α-cristobalite SiO2(101) with 4.9 single silanols per nm², Ge atom (in GeH3O3; bonded to 2 H and O, and to O of the surface) of the adsorbed product of the step O-GeH3* + O3 → O-GeH2(OOOH)* (earlier: Ge2H6 binds at O-H and loses GeH3 as GeH4; GeH3 = germyl), coverage 0.61 per nm² by PBEsol ΔSCF on r²SCAN+rVV10 geometries (remark: not checked against measurements; a 3p hole stands in for the 3d one; the product may have lower forms) → Ge 3d5/2 binding energy shift relative to Ge bonded to 3 H and Ge in gas-phase Ge₂H₆ 1.14 eV